formula, symmetry, system, method, Voronoi spin population of the atom [electrons]
monoclinic hafnium dioxide, -, "Nb dopant on a Hf site adjacent to a C dopant on an O site, charge +2, spin 1/2, on the O site with 3 Hf at a mean 2.08 Å, about C1 symmetry, nucleus: C with 1 O at 1.40 Å, 1 Nb at 2.02 Å and 1 Hf at 2.30 Å, part of the defect and with the most spin", r2SCAN on HSE06 geometries, 0.636
4H-SiC, P63mc, "B on C's site next to Ga on Si's site, 4H polytype, charge -1, spin 1/2, on the hexagonal site of Si and the quasi-cubic site of C, about Cs symmetry, nucleus: Si with 3 C at 1.89 to 1.90 Å and 1 B at 1.91 Å, 1.91 Å from the atom with the most spin, mean of 2 alike", PBEsol on HSE06 geometries, 0.021